Simulation summary

1. hexagonal BeKP (No. 187): HSEsol theoretical lowest direct band-gap energy E_dir 1.982 eV
2. tetragonal Zn2CdSTe2 (No. 119), +3% uniaxial strain along [001], other dimensions held: PBEsol theoretical lowest direct band-gap energy E_dir 0.620 eV
3. monoclinic NbOCl2Br (No. 12): HSE06+D3(BJ) theoretical lowest direct band-gap energy E_dir 3.210 eV
4. half-Heusler PtTiGe (No. 216), +3% biaxial strain in the (110) plane, other dimensions held: evGW0@r²SCAN theoretical lowest direct band-gap energy E_dir 2.061 eV